DFT-PBEsol run on Zr2Ti2Pd3PtSi4 in Fmm2 finished: volume = 17.4 Å³ per atom
r2SCAN+D3(BJ)-ATM run on TiRuAl2 in Fm-3m finished: volume = 14.3 Å³ per atom